First-principles data

Q: What does RPBE//r2SCAN+rVV10 give for the reaction Al(Me2amd)3* → Al vacancy + Al(Me2amd)3(g) (Me2amd = N,N'-dimethylacetamidinate) at a top Al atom (originally bonded to 5 F) on α-AlF₃(011̄2) (CN = 5 site) (1.92 nm² supercell) (remark: not checked against measurements; a state may be metastable)?
A: The desorption energy of the etch product is -0.11 eV.